Computed values

compound	system	functional	remark	result
fluorinated m-HfO2(-111) holding 18.3 F/nm², after 4.6/nm² exchanges of O for 2 F	one impact of a neutral 25 eV Ar atom, polar angle 0°, aim 0.1 Å from highest Hf, trajectory clearing an F at 1.2 Å above the top by 1.35 Å and an F at 1.0 Å above the top by 1.67 Å, T_slab = 0 K	r²SCAN molecular dynamics	one trajectory, not a mean	Ar projectile depth at deepest penetration (from the topmost host atom, positive downward) -1.61 angstrom; nearest approach of the impinging particle to any fluorine atom 1.82 angstrom; nearest approach of the impinging particle to any hafnium atom 1.67 angstrom
α-cristobalite SiO2(101) at a coverage of 4.9 F/nm²	one impact of a neutral 25 eV Ar atom, perpendicular incidence, target point 0.1 Å from the highest Si, line 0.72 Å from F lying 1.3 Å above the top and 0.10 Å from Si lying 0.1 Å below the top, substrate at 0 K	PBEsol molecular dynamics	not checked against measurements; one trajectory, not a mean	Ar projectile depth at deepest penetration (from the topmost host atom, positive downward) -1.27 angstrom; greatest recoil energy of any of the slab's atoms 12.33 eV